Calculated properties

Formula & System & Method & Remark & F 1s binding energy (referenced to the vacuum level of the adsorbate-free surface, calibrated to one measured line) [eV] \\
\hline
bare, unpassivated (0001) surface of the α polymorph of Al₂O₃ & F atom (bonded to Al of the surface; 2.2 Å above the adsorbate-free surface's top heavy atom) of reacted WF6 (split into F4W (on Al and O) and 2 × F (on Al)), adsorption density 0.73 nm⁻² & r2SCAN ΔSCF on r2SCAN+rVV10 geometries & its lab check passed, but had no case like this; other products may be lower & 688.97 \\